First-principles data

HSE06 predicts that the (100) surface of WV2O6 in P42/mnm (9.3 Å film) (remark: doubtful: the result may owe much to the strain of another method's geometry) has a theoretical band gap of 0.78 eV. AM05 predicts that Ti$_{4}$VN$_{4}$ in No. 87 has a mean density of states in a window of roughly ±0.4 eV centred on E$_{F}$ of 0.460 states/eV per atom. r2SCAN-L gives Ba substituting for Sr in SrCaN$_{4}$ in No. 5 (1-in-4 replacement) (remark: doubtful: it includes the strain energy of another functional's geometry) a ΔE$_{sub}$ of 0.09 eV. HSE06 predicts that Ti$_{2}$GaC in No. 166 has a mean density of states in a window of roughly ±0.2 eV centred on E$_{F}$ of 0.241 states/eV per atom and a mean Fermi speed of 6.015 10⁵ m/s. r2SCAN+rVV10 predicts that Mg$_{3}$Ga$_{2}$GeO$_{8}$ in No. 8 has a theoretical largest energy gap near the Fermi level of 2.915 eV and a theoretical E$_{LUMO}$ − E$_{HOMO}$ of 2.915 eV. SevenNet-l3i5 (machine-learned potential) predicts that CaZrNi2Sb2 in R3m has a heat of formation of -0.74 eV per atom. PBEsol gives a (110)-oriented Fe$_{6}$CoPt$_{2}$Ni surface in No. 99 (7.7-Å-thick slab) a total magnetic moment per atom of 1.97 Bohr magnetons per atom. HSE06 gives CaRuCuSi$_{2}$ in No. 119 (remark: doubtful: it includes the strain energy of another functional's geometry) a heat of formation of -0.52 eV per atom. HSE12s gives a (11-20)-oriented Fe$_{5}$Si surface in No. 164 (7.9-Å-thick slab) a theoretical band gap of 0.00 eV. PBEsol predicts that Mn6SiGe in P4/mmm (remark: doubtful) has a theoretical band gap of 0.00 eV. r2SCAN gives a (001)-oriented Ti$_{6}$AuGa$_{5}$ surface in No. 71 (11.8-Å-thick slab) a theoretical band gap of 0.00 eV. HSE06 gives Al substituting for Mg in MgGa$_{2}$ in No. 139 (1-in-9 replacement) (remark: doubtful) a mean density of states in a window of roughly ±0.4 eV centred on E$_{F}$ of 0.351 states/eV per atom.